Calculated properties

compound & case & method & remark & result \\
\hline
amorphous mixed oxide of indium, gallium and zinc in the atomic proportions 1:4:1 & Ga atom (bonded to 4 O at 1.83 to 1.96 Å), defect-free, quenched sample 8 & HSE06 on r2SCAN geometries & such values missed their lab check; a learned potential made the glass & ⁷¹Ga C_Q 25.3 MHz \\
amorphous In-Ga-O with In:Ga = 1:5 & Ga atom (bonded to 4 O; 3.94 Å from the defect) at interstitial H (charge +1; as a hydroxyl; nearest metals Ga at 2.5 Å, Ga at 2.6 Å, In at 2.8 Å, Ga at 2.8 Å and Ga at 2.8 Å) & r²SCAN & such values missed their lab check; a learned potential made the glass; includes a lasting rearrangement of the glass & ⁷¹Ga C_Q -19.3 MHz; η (EFG) 0.35 \\